{"formula": "Co₃Ni₅", "sg": "Pmm2", "case": "neutral Co_Ni center (site 5 of 5), supercell of 32 atoms, under cobalt-rich conditions", "xc": "LDA", "remark": "doubtful: it includes the strain energy of another functional's geometry", "defect formation energy [eV]": 0.0}